Computed values

compound	symmetry	system	functional	remark	result
intermetallic W₃Mo	I4/mmm, #139	(100)-oriented surface, 8.9 Å thick film	HSE06 hybrid DFT	-	WF 4.87 eV
intermetallic MgY₂Pd₃Al₄	P4̄m2, #115	neutral missing Al atom (site 3 of 3), 30-atom simulation cell, with respect to the elemental phases	PET-OMat-S (machine-learned potential)	-	ΔE_f 0.61 eV
intermetallic Mg₄AgGa₅	P4/mmm, #123	-	DFT (PBEsol)	without LO-TO splitting	ω_max(Γ) 228 1/cm
K2CuVSe4	Fddd	(100) surface, 4.2 Å film	HISS	-	valence band maximum below the vacuum level 5.29 eV
In₂Ga₂Te₃S₃	Cm, #8	-	BEEF-vdW	-	E_f -0.42 eV atom⁻¹
Ga₆NPAs₄	Cm, #8	neutral antisite As on the Ga sublattice (site 4 of 6), 36-atom simulation cell, with respect to the elemental phases	r²SCAN+rVV10	-	ΔE_f 1.73 eV
tin lead titanium oxide (SnPbTi₂O₆)	I4mm, #107	-	mBJ	-	photon energy at which the absorption coefficient reaches 10 μm⁻¹ 2.886 eV; 589 nm reflectivity 17.57 %; n(589 nm) 2.443; imaginary refractive index (589 nm) 0.000; n(193 nm) 2.816; imaginary refractive index (193 nm) 1.374
CaMg2Au2	I4/mmm	-	rSCAN	-	density of states within about 0.4 eV of the Fermi energy 0.415 states/eV per atom
ruthenium bismuth oxide (RuBi₂O₆)	C2/m, #12	S incorporated on the Bi sublattice (8-fold site), 1/8 substitution	r2SCAN meta-GGA	-	substitution energy E_sub 1.31 eV
intermetallic WPt₄	C2/m, #12	Ni incorporated on the Pt sublattice, 1/24 substitution	HSE06 hybrid DFT	doubtful: it includes the strain energy of another functional's geometry	substitution energy E_sub 0.33 eV
calcium rhodium copper antimonide (Ca₂Rh₃CuSb₄)	P4̄m2, #115	-	r2SCAN meta-GGA	-	density of states within about 0.4 eV of the Fermi energy 0.506 states/eV per atom
Al6PAs5	Cm	(010) surface, 12.0 Å film	DFT-LDA	-	calculated energy band gap 0.95 eV
AlGa₃Sb₄O₁₆	C2, #5	-	r2SCAN meta-GGA	doubtful	m_h* (harmonic average over directions) 2.757 m0
L12-ordered Fe₃Pt	-	Ti incorporated on the Fe sublattice, 1/24 substitution	DFT (PBEsol)	doubtful	a-axis length 3.677 Å; average of the 12 shortest interatomic distances from the doping site 2.641 Å; per-atom volume change ΔV/V_0 0.343 %
barium lead calcium telluride (BaPb₃Ca₄Te₈)	I4/mmm, #139	-	HSE06 hybrid DFT	-	BaCaTe₂–PbCaTe₂ mixing energy (P4/mmm endmembers as reference) 6.276 meV/atom
Ag₂SbF₈	C2/m, #12	-	SevenNet-l3i5 (machine-learned potential)	-	arithmetic mean of the Voigt and Reuss shear moduli 5.19 GPa; aggregate Young's modulus Y (VRH) 14.53 GPa; VRH Poisson's ratio 0.401; longitudinal sound velocity v_l (polycrystalline) 2.653 km s⁻¹; transverse wave speed c_T in a polycrystalline solid 1.079 km s⁻¹; Debye temperature from elastic constants 142.6 K
L12 Au₃Cu	-	Cr incorporated on the Au sublattice, 8.33% Cr substitution	r2SCAN meta-GGA	-	density of states within about 0.4 eV of the Fermi energy 0.283 states/eV per atom; spin polarization near E_F 4.45 %; net spin magnetic moment per cell 4.295 μB; maximum local spin moment 3.834 μB
BaBPO5	P3121	S substituting for O (next to 1 B and 1 P), 1 in 15	r2SCAN meta-GGA	-	calculated largest gap near E_F 6.043 eV; calculated energy gap between occupied and unoccupied states 6.043 eV
intermetallic Ti₂CoGa₃	P6₃/mmc, #194	(101̄0)-oriented surface, 13.0 Å thick film	r²SCAN+rVV10	-	specific surface energy 1.81 J/m²
intermetallic Co₂Ag₃Cu	P3m1, #156	(112̄0)-oriented surface, 8.1 Å thick film	DFT (PBEsol)	-	density of states within about 0.2 eV of the Fermi energy 0.806 states/eV per atom; spin polarization near E_F -55.83 %; maximum local spin moment 1.790 μB
VP₄ (vanadium tetraphosphide)	C2/m, #12	-	DFT (PBEsol)	-	density of states within about 0.2 eV of the Fermi energy 0.342 states/eV per atom
FeF₂ (iron(II) fluoride)	C2/m, #12	(110)-oriented surface, 9.2 Å thick film	HSE06 hybrid DFT	not the ground state	electron affinity (EA) 2.49 eV
D022 TiAl3	I4/mmm	Mn substituting for Al (site 1 of 2), 1 in 27	DFT (PBEsol)	-	density of states within about 0.4 eV of the Fermi energy 0.540 states/eV per atom; spin polarization near E_F 7.05 %; net spin magnetic moment per cell 2.905 μB; maximum local spin moment 2.961 μB
Ni₃AsS	Pmc2₁, #26	(010)-oriented surface, 12.9 Å thick film	HSE06 hybrid DFT	-	calculated energy band gap 0.00 eV
intermetallic Sc₄PtIn₃	P4/mmm, #123	(110)-oriented surface, 4.6 Å thick film	DFT (PBEsol)	-	WF 3.67 eV
indium aluminum arsenide (In₂AlAs₃)	P3̄m1, #164	(101̄0)-oriented surface, 10.2 Å thick film	r2SCAN meta-GGA	doubtful: it includes the strain energy of another functional's geometry	specific surface energy 0.58 J/m²
Sn₅S₆Se₄	-	two-dimensional structure	r²SCAN+rVV10	-	electron affinity (EA) 5.22 eV
strontium tin lead sulfide (Sr₄SnPbS₆)	C2, #5	-	HSE06 hybrid DFT	-	calculated energy band gap 2.82 eV
intermetallic MgPtPdAg	Pmmm, #47	neutral antisite Pd on the Pt sublattice, 32 atoms/cell	DFT (PBEsol)	-	density of states within about 0.4 eV of the Fermi energy 0.427 states/eV per atom
intermetallic LaFeAl₁₁	P1̄, #2	neutral missing Al atom (next to 10 Al), 26 atoms/cell	DFT-LDA	-	density of states within about 0.4 eV of the Fermi energy 0.439 states/eV per atom
cesium lutetium silver chloride (Cs₂LuAgCl₆)	Fm3̄m, #225	neutral missing Lu atom, 40-atom simulation cell, with respect to the elemental phases	DFT (PBEsol)	doubtful	ΔE_f 9.07 eV
Nb2VMo	F-43m	Zr substituting for V, 1 in 8	r2SCAN meta-GGA	-	density of states within about 0.4 eV of the Fermi energy 1.186 states/eV per atom